Relaxed structures from a DFT study of the reaction O-H* + O-InMe2* → (O)2InMe* + CH4 (later ligand exchange; following O-H* + InMe3 → O-InMe2* + CH4; the grafted In is bonded to one O and one OH of the surface) on Si(100)-(2×1), with one OH and one H on each dimer, and every OH on the same side of the row

They can include metastable forms, forms that only their symmetry keeps from distorting, and reference structures, such as a clean host or a free molecule. Many lattices were held, and may come from another functional. Learned potentials proposed many of the starting structures, and made any amorphous part.

A slab (2 C, 29 H, 1 In, 4 O and 56 Si atoms), relaxed in r2SCAN+rVV10 with the first 32 atoms held:
92
Lattice="10.8715 0 0 0 10.8715 0 0 0 27.5" pbc="T T F"
H 0.806 0.806 6.006
H 6.239 0.804 6
H 1.912 1.912 6.006
H 7.35 1.914 6
H 3.524 3.524 6.006
H 8.957 3.522 6
H 4.63 4.63 6.006
H 10.068 4.632 6
H 0.804 6.239 6
H 6.242 6.242 6.006
H 7.348 7.348 6.006
H 1.914 7.35 6
H 3.522 8.957 6
H 8.959 8.959 6.006
H 4.632 10.068 6
H 10.066 10.066 6.006
Si 0 0 6.928
Si 5.436 0 6.928
Si 2.718 2.718 6.928
Si 8.154 2.718 6.928
Si 0 5.436 6.928
Si 5.436 5.436 6.928
Si 2.718 8.154 6.928
Si 8.154 8.154 6.928
Si 4.077 1.359 8.287
Si 9.513 1.359 8.287
Si 1.359 4.077 8.287
Si 6.795 4.077 8.287
Si 4.077 6.795 8.287
Si 9.513 6.795 8.287
Si 1.359 9.513 8.287
Si 6.795 9.513 8.287
Si 8.132 0.022 9.644
Si 5.463 2.694 9.64
Si 10.848 2.742 9.642
Si 8.174 5.414 9.642
Si 2.695 5.459 9.641
Si 0.018 8.138 9.644
Si 5.413 8.178 9.642
Si 2.739 10.848 9.64
Si 1.355 1.354 10.913
Si 4.079 4.074 10.91
Si 6.796 6.798 10.919
Si 9.511 9.519 10.93
Si 6.799 1.36 11.08
Si 9.509 4.076 11.077
Si 1.356 6.798 11.072
Si 4.078 9.514 11.076
Si 0.003 0.005 12.25
Si 2.736 2.696 12.218
Si 5.443 5.425 12.231
Si 8.163 8.141 12.245
Si 8.166 2.708 12.481
Si 0.003 5.434 12.466
Si 2.713 8.157 12.469
Si 5.442 10.867 12.474
Si 9.602 1.301 13.749
Si 4.007 1.413 13.723
Si 1.415 3.967 13.676
Si 6.733 4.143 13.715
Si 4.146 6.724 13.707
Si 9.453 6.856 13.734
Si 6.865 9.432 13.723
Si 1.296 9.587 13.725
Si 2.211 0.507 14.944
Si 4.937 3.214 14.918
Si 3.207 4.901 14.862
Si 7.65 5.933 14.935
Si 5.931 7.637 14.94
Si 10.372 8.665 14.932
Si 8.649 10.37 14.938
Si 0.504 2.242 15.025
H 2.612 0.105 16.327
H 5.286 2.881 16.333
H 7.996 5.561 16.34
H 10.74 8.314 16.338
O 2.645 5.285 16.432
O 0.14 2.728 16.515
O 5.389 8.002 16.477
O 8.127 10.746 16.478
H 8.664 0.523 16.947
H 3.168 5.953 16.895
H 5.925 8.634 16.969
H 10.416 6.02 17.295
H 3.203 2.197 17.842
In 1.169 3.966 17.862
C 10.687 5.575 18.254
C 2.755 2.765 18.659
H 9.781 5.192 18.727
H 0.256 6.342 18.892
H 3.525 3.38 19.129
H 2.364 2.061 19.397

A slab (2 C, 29 H, 1 In, 4 O and 56 Si atoms), relaxed in r2SCAN+rVV10 with the first 32 atoms held:
92
Lattice="10.8715 0 0 0 10.8715 0 0 0 27.5" pbc="T T F"
H 0.806 0.806 6.006
H 6.239 0.804 6
H 1.912 1.912 6.006
H 7.35 1.914 6
H 3.524 3.524 6.006
H 8.957 3.522 6
H 4.63 4.63 6.006
H 10.068 4.632 6
H 0.804 6.239 6
H 6.242 6.242 6.006
H 7.348 7.348 6.006
H 1.914 7.35 6
H 3.522 8.957 6
H 8.959 8.959 6.006
H 4.632 10.068 6
H 10.066 10.066 6.006
Si 0 0 6.928
Si 5.436 0 6.928
Si 2.718 2.718 6.928
Si 8.154 2.718 6.928
Si 0 5.436 6.928
Si 5.436 5.436 6.928
Si 2.718 8.154 6.928
Si 8.154 8.154 6.928
Si 4.077 1.359 8.287
Si 9.513 1.359 8.287
Si 1.359 4.077 8.287
Si 6.795 4.077 8.287
Si 4.077 6.795 8.287
Si 9.513 6.795 8.287
Si 1.359 9.513 8.287
Si 6.795 9.513 8.287
Si 8.132 0.021 9.645
Si 5.463 2.693 9.64
Si 10.848 2.743 9.641
Si 8.174 5.416 9.642
Si 2.694 5.459 9.641
Si 0.018 8.137 9.644
Si 5.413 8.178 9.642
Si 2.741 10.847 9.639
Si 1.357 1.355 10.911
Si 4.078 4.074 10.909
Si 6.796 6.801 10.921
Si 9.511 9.517 10.931
Si 6.798 1.357 11.08
Si 9.509 4.078 11.076
Si 1.356 6.798 11.073
Si 4.078 9.514 11.077
Si 0.007 0.003 12.245
Si 2.737 2.695 12.218
Si 5.442 5.425 12.228
Si 8.163 8.144 12.251
Si 8.165 2.708 12.477
Si 0.003 5.434 12.468
Si 2.713 8.158 12.47
Si 5.443 10.865 12.478
Si 9.604 1.3 13.738
Si 4.007 1.412 13.724
Si 1.416 3.964 13.676
Si 6.733 4.142 13.71
Si 4.145 6.722 13.705
Si 9.455 6.857 13.737
Si 6.865 9.434 13.734
Si 1.297 9.588 13.727
Si 2.211 0.509 14.946
Si 4.941 3.213 14.915
Si 3.209 4.898 14.861
Si 7.65 5.93 14.932
Si 5.928 7.631 14.942
Si 10.373 8.667 14.935
Si 8.656 10.378 14.941
Si 0.499 2.24 15.02
H 2.611 0.113 16.332
H 5.296 2.881 16.329
H 7.989 5.553 16.337
H 10.742 8.32 16.341
O 2.647 5.277 16.433
O 0.119 2.722 16.508
O 5.376 7.974 16.48
O 8.16 10.78 16.482
H 8.677 0.603 16.906
H 3.169 5.943 16.899
H 5.934 8.559 17.003
H 10.338 5.963 17.236
H 3.324 2.391 17.842
In 1.143 3.968 17.851
C 10.675 5.596 18.207
C 2.703 2.748 18.666
H 9.806 5.252 18.771
H 0.284 6.411 18.751
H 2.271 1.884 19.174
H 3.33 3.3 19.369

A slab (2 C, 29 H, 1 In, 4 O and 56 Si atoms), relaxed in r2SCAN+rVV10 with the first 32 atoms held:
92
Lattice="10.8715 0 0 0 10.8715 0 0 0 27.5" pbc="T T F"
H 0.806 0.806 6.006
H 6.239 0.804 6
H 1.912 1.912 6.006
H 7.35 1.914 6
H 3.524 3.524 6.006
H 8.957 3.522 6
H 4.63 4.63 6.006
H 10.068 4.632 6
H 0.804 6.239 6
H 6.242 6.242 6.006
H 7.348 7.348 6.006
H 1.914 7.35 6
H 3.522 8.957 6
H 8.959 8.959 6.006
H 4.632 10.068 6
H 10.066 10.066 6.006
Si 0 0 6.928
Si 5.436 0 6.928
Si 2.718 2.718 6.928
Si 8.154 2.718 6.928
Si 0 5.436 6.928
Si 5.436 5.436 6.928
Si 2.718 8.154 6.928
Si 8.154 8.154 6.928
Si 4.077 1.359 8.287
Si 9.513 1.359 8.287
Si 1.359 4.077 8.287
Si 6.795 4.077 8.287
Si 4.077 6.795 8.287
Si 9.513 6.795 8.287
Si 1.359 9.513 8.287
Si 6.795 9.513 8.287
Si 8.131 0.024 9.644
Si 5.463 2.701 9.64
Si 10.847 2.74 9.641
Si 8.166 5.414 9.642
Si 2.697 5.46 9.643
Si 0.027 8.138 9.641
Si 5.413 8.176 9.645
Si 2.74 10.84 9.639
Si 1.354 1.347 10.907
Si 4.09 4.088 10.917
Si 6.781 6.787 10.929
Si 9.52 9.52 10.92
Si 6.796 1.363 11.078
Si 9.5 4.074 11.072
Si 1.368 6.808 11.076
Si 4.075 9.508 11.083
Si 2.754 2.68 12.191
Si 8.175 8.133 12.219
Si 0.001 0.006 12.255
Si 5.421 5.445 12.277
Si 0.004 5.433 12.44
Si 8.152 2.715 12.487
Si 2.73 8.149 12.5
Si 5.439 10.869 12.468
Si 1.451 3.982 13.611
Si 4.014 1.422 13.726
Si 6.718 4.142 13.74
Si 9.456 6.849 13.717
Si 6.877 9.424 13.677
Si 1.298 9.591 13.732
Si 9.588 1.304 13.754
Si 4.132 6.722 13.8
Si 2.206 0.525 14.94
Si 0.52 2.274 14.948
Si 4.91 3.228 14.945
Si 7.655 5.939 14.937
Si 10.371 8.656 14.922
Si 8.639 10.352 14.923
Si 3.148 4.902 14.968
Si 5.958 7.676 14.963
H 2.585 0.161 16.341
H 5.276 2.838 16.342
H 8.047 5.572 16.337
H 10.726 8.286 16.332
O 0.164 2.835 16.45
O 2.554 5.196 16.466
O 5.579 8.18 16.5
O 8.067 10.676 16.463
H 6.123 8.908 16.825
H 8.581 0.439 16.973
In 0.801 4.586 17.251
H 10.059 6.481 18.23
H 1.793 2.303 18.444
H 3.076 3.56 18.538
C 10.548 5.637 18.716
C 2.441 2.879 19.109
H 9.798 4.969 19.137
H 0.348 6 19.493
H 3.086 2.178 19.638
H 1.851 3.43 19.844

A slab (1 C, 25 H, 1 In, 4 O and 56 Si atoms), relaxed in r2SCAN+rVV10 with the first 32 atoms held:
87
Lattice="10.8715 0 0 0 10.8715 0 0 0 27.5" pbc="T T F"
H 0.806 0.806 6.006
H 6.239 0.804 6
H 1.912 1.912 6.006
H 7.35 1.914 6
H 3.524 3.524 6.006
H 8.957 3.522 6
H 4.63 4.63 6.006
H 10.068 4.632 6
H 0.804 6.239 6
H 6.242 6.242 6.006
H 7.348 7.348 6.006
H 1.914 7.35 6
H 3.522 8.957 6
H 8.959 8.959 6.006
H 4.632 10.068 6
H 10.066 10.066 6.006
Si 0 0 6.928
Si 5.436 0 6.928
Si 2.718 2.718 6.928
Si 8.154 2.718 6.928
Si 0 5.436 6.928
Si 5.436 5.436 6.928
Si 2.718 8.154 6.928
Si 8.154 8.154 6.928
Si 4.077 1.359 8.287
Si 9.513 1.359 8.287
Si 1.359 4.077 8.287
Si 6.795 4.077 8.287
Si 4.077 6.795 8.287
Si 9.513 6.795 8.287
Si 1.359 9.513 8.287
Si 6.795 9.513 8.287
Si 8.132 0.025 9.644
Si 5.465 2.701 9.641
Si 10.847 2.739 9.642
Si 8.168 5.411 9.642
Si 2.697 5.461 9.642
Si 0.027 8.139 9.642
Si 5.412 8.176 9.644
Si 2.737 10.841 9.64
Si 1.35 1.345 10.912
Si 4.091 4.088 10.916
Si 6.781 6.785 10.923
Si 9.523 9.525 10.922
Si 6.798 1.364 11.08
Si 9.5 4.068 11.074
Si 1.369 6.808 11.076
Si 4.074 9.508 11.081
Si 2.755 2.679 12.189
Si 8.176 8.132 12.209
Si 10.866 0.011 12.27
Si 5.422 5.446 12.274
Si 0.005 5.43 12.436
Si 5.438 0 12.466
Si 8.154 2.711 12.497
Si 2.73 8.151 12.5
Si 1.454 3.981 13.609
Si 4.013 1.424 13.727
Si 6.715 4.141 13.737
Si 9.456 6.846 13.706
Si 6.876 9.42 13.664
Si 1.301 9.593 13.736
Si 9.583 1.303 13.785
Si 4.133 6.723 13.797
Si 2.208 0.527 14.948
Si 4.912 3.228 14.947
Si 7.653 5.941 14.924
Si 10.375 8.646 14.917
Si 8.632 10.327 14.929
Si 0.528 2.282 14.962
Si 3.153 4.902 14.964
Si 5.96 7.679 14.958
H 2.593 0.163 16.346
H 5.277 2.839 16.344
H 8.046 5.575 16.323
H 10.72 8.266 16.327
O 0.196 2.87 16.46
O 2.551 5.207 16.459
O 5.598 8.193 16.494
O 8.027 10.578 16.472
H 6.163 8.909 16.809
H 8.611 0.157 17.09
In 0.737 4.688 17.161
H 9.54 5.991 18.246
C 10.538 5.786 18.632
H 0.195 6.718 18.826
H 10.465 5.191 19.542

A slab (1 C, 25 H, 1 In, 4 O and 56 Si atoms), relaxed in r2SCAN+rVV10 with the first 32 atoms held:
87
Lattice="10.8715 0 0 0 10.8715 0 0 0 27.5" pbc="T T F"
H 0.806 0.806 6.006
H 6.239 0.804 6
H 1.912 1.912 6.006
H 7.35 1.914 6
H 3.524 3.524 6.006
H 8.957 3.522 6
H 4.63 4.63 6.006
H 10.068 4.632 6
H 0.804 6.239 6
H 6.242 6.242 6.006
H 7.348 7.348 6.006
H 1.914 7.35 6
H 3.522 8.957 6
H 8.959 8.959 6.006
H 4.632 10.068 6
H 10.066 10.066 6.006
Si 0 0 6.928
Si 5.436 0 6.928
Si 2.718 2.718 6.928
Si 8.154 2.718 6.928
Si 0 5.436 6.928
Si 5.436 5.436 6.928
Si 2.718 8.154 6.928
Si 8.154 8.154 6.928
Si 4.077 1.359 8.287
Si 9.513 1.359 8.287
Si 1.359 4.077 8.287
Si 6.795 4.077 8.287
Si 4.077 6.795 8.287
Si 9.513 6.795 8.287
Si 1.359 9.513 8.287
Si 6.795 9.513 8.287
Si 8.131 0.022 9.646
Si 5.468 2.691 9.637
Si 10.847 2.741 9.64
Si 8.167 5.42 9.644
Si 2.695 5.461 9.64
Si 0.016 8.142 9.645
Si 5.414 8.177 9.646
Si 2.746 10.84 9.637
Si 1.358 1.345 10.9
Si 4.091 4.079 10.9
Si 6.788 6.799 10.936
Si 9.507 9.519 10.937
Si 6.796 1.354 11.085
Si 9.499 4.075 11.069
Si 1.361 6.81 11.069
Si 4.082 9.511 11.086
Si 0.011 0.004 12.248
Si 2.757 2.679 12.183
Si 5.432 5.425 12.249
Si 8.153 8.154 12.261
Si 10.869 5.439 12.438
Si 8.156 2.712 12.483
Si 2.725 8.152 12.483
Si 5.446 10.862 12.493
Si 1.453 3.985 13.598
Si 9.604 1.305 13.738
Si 4.011 1.425 13.725
Si 6.718 4.134 13.731
Si 4.133 6.706 13.739
Si 9.454 6.853 13.726
Si 1.301 9.59 13.731
Si 6.87 9.439 13.768
Si 2.205 0.527 14.942
Si 0.528 2.285 14.94
Si 4.909 3.23 14.942
Si 3.154 4.909 14.941
Si 7.651 5.929 14.932
Si 10.378 8.657 14.931
Si 5.925 7.637 14.964
Si 8.673 10.386 14.964
H 2.583 0.164 16.342
H 5.273 2.852 16.342
H 8.033 5.555 16.332
H 10.754 8.277 16.332
O 0.183 2.878 16.437
O 2.56 5.253 16.438
O 5.491 8.075 16.508
O 8.239 10.822 16.508
H 8.768 0.655 16.899
H 4.799 7.537 16.907
In 0.763 4.674 17.163
H 10.722 6.775 18.557
H 9.562 5.422 18.697
C 10.614 5.704 18.718
H 0.188 5.423 19.673

A slab (1 C, 25 H, 1 In, 4 O and 56 Si atoms), relaxed in r2SCAN+rVV10 with the first 32 atoms held:
87
Lattice="10.8715 0 0 0 10.8715 0 0 0 27.5" pbc="T T F"
H 0.806 0.806 6.006
H 6.239 0.804 6
H 1.912 1.912 6.006
H 7.35 1.914 6
H 3.524 3.524 6.006
H 8.957 3.522 6
H 4.63 4.63 6.006
H 10.068 4.632 6
H 0.804 6.239 6
H 6.242 6.242 6.006
H 7.348 7.348 6.006
H 1.914 7.35 6
H 3.522 8.957 6
H 8.959 8.959 6.006
H 4.632 10.068 6
H 10.066 10.066 6.006
Si 0 0 6.928
Si 5.436 0 6.928
Si 2.718 2.718 6.928
Si 8.154 2.718 6.928
Si 0 5.436 6.928
Si 5.436 5.436 6.928
Si 2.718 8.154 6.928
Si 8.154 8.154 6.928
Si 4.077 1.359 8.287
Si 9.513 1.359 8.287
Si 1.359 4.077 8.287
Si 6.795 4.077 8.287
Si 4.077 6.795 8.287
Si 9.513 6.795 8.287
Si 1.359 9.513 8.287
Si 6.795 9.513 8.287
Si 8.132 0.024 9.645
Si 5.465 2.7 9.641
Si 10.847 2.739 9.642
Si 8.167 5.412 9.642
Si 2.697 5.46 9.643
Si 0.026 8.138 9.642
Si 5.413 8.176 9.645
Si 2.739 10.84 9.639
Si 1.353 1.345 10.909
Si 4.092 4.088 10.916
Si 6.782 6.786 10.927
Si 9.521 9.522 10.923
Si 6.798 1.363 11.08
Si 9.5 4.071 11.073
Si 1.369 6.808 11.077
Si 4.075 9.508 11.083
Si 2.757 2.677 12.188
Si 8.175 8.132 12.216
Si -0.001 0.008 12.262
Si 5.423 5.444 12.276
Si 0.005 5.432 12.44
Si 8.153 2.714 12.493
Si 2.73 8.149 12.501
Si 5.439 10.87 12.469
Si 1.455 3.979 13.606
Si 4.014 1.423 13.728
Si 6.716 4.141 13.74
Si 9.457 6.848 13.715
Si 6.876 9.421 13.674
Si 1.3 9.592 13.735
Si 9.589 1.304 13.768
Si 4.133 6.72 13.799
Si 2.207 0.526 14.946
Si 4.912 3.227 14.948
Si 7.655 5.939 14.933
Si 10.373 8.653 14.921
Si 8.635 10.345 14.926
Si 0.526 2.28 14.956
Si 3.15 4.899 14.966
Si 5.957 7.675 14.963
H 2.589 0.157 16.344
H 5.28 2.836 16.344
H 8.049 5.569 16.331
H 10.729 8.277 16.329
O 0.179 2.866 16.452
O 2.538 5.199 16.457
O 5.577 8.178 16.499
O 8.043 10.645 16.463
H 6.121 8.906 16.824
H 8.584 0.341 17.022
In 0.727 4.679 17.163
H 9.848 6.431 18.161
C 10.533 5.747 18.659
H 9.971 5.043 19.271
H 0.371 6.308 19.266

A slab (1 C, 25 H, 1 In, 4 O and 56 Si atoms), relaxed in r2SCAN+rVV10 with the first 32 atoms held:
87
Lattice="10.8715 0 0 0 10.8715 0 0 0 27.5" pbc="T T F"
H 0.806 0.806 6.006
H 6.239 0.804 6
H 1.912 1.912 6.006
H 7.35 1.914 6
H 3.524 3.524 6.006
H 8.957 3.522 6
H 4.63 4.63 6.006
H 10.068 4.632 6
H 0.804 6.239 6
H 6.242 6.242 6.006
H 7.348 7.348 6.006
H 1.914 7.35 6
H 3.522 8.957 6
H 8.959 8.959 6.006
H 4.632 10.068 6
H 10.066 10.066 6.006
Si 0 0 6.928
Si 5.436 0 6.928
Si 2.718 2.718 6.928
Si 8.154 2.718 6.928
Si 0 5.436 6.928
Si 5.436 5.436 6.928
Si 2.718 8.154 6.928
Si 8.154 8.154 6.928
Si 4.077 1.359 8.287
Si 9.513 1.359 8.287
Si 1.359 4.077 8.287
Si 6.795 4.077 8.287
Si 4.077 6.795 8.287
Si 9.513 6.795 8.287
Si 1.359 9.513 8.287
Si 6.795 9.513 8.287
Si 8.132 0.024 9.644
Si 5.465 2.7 9.64
Si 10.847 2.74 9.642
Si 8.167 5.412 9.642
Si 2.697 5.46 9.643
Si 0.027 8.138 9.642
Si 5.412 8.176 9.645
Si 2.739 10.84 9.639
Si 1.352 1.345 10.909
Si 4.091 4.087 10.916
Si 6.781 6.785 10.926
Si 9.521 9.522 10.921
Si 6.797 1.363 11.08
Si 9.499 4.071 11.073
Si 1.369 6.808 11.076
Si 4.074 9.508 11.082
Si 2.757 2.677 12.189
Si 8.176 8.131 12.213
Si 10.87 0.008 12.262
Si 5.422 5.444 12.276
Si 0.005 5.431 12.439
Si 8.153 2.713 12.493
Si 2.73 8.149 12.5
Si 5.438 10.87 12.467
Si 1.454 3.978 13.607
Si 4.014 1.422 13.727
Si 6.716 4.141 13.74
Si 9.457 6.847 13.712
Si 6.876 9.42 13.669
Si 1.3 9.592 13.733
Si 9.587 1.303 13.77
Si 4.132 6.72 13.799
Si 2.208 0.525 14.946
Si 4.912 3.226 14.948
Si 7.656 5.939 14.932
Si 10.372 8.653 14.919
Si 8.632 10.342 14.924
Si 0.526 2.278 14.956
Si 3.149 4.899 14.966
Si 5.958 7.676 14.961
H 2.589 0.157 16.344
H 5.279 2.835 16.344
H 8.055 5.57 16.33
H 10.729 8.278 16.326
O 0.181 2.862 16.453
O 2.537 5.199 16.458
O 5.582 8.186 16.496
O 8.033 10.633 16.46
H 6.133 8.91 16.819
H 8.567 0.331 17.023
In 0.726 4.676 17.164
H 10.024 6.579 18.181
C 10.52 5.734 18.658
H 9.78 5.072 19.103
H 0.348 6.095 19.411
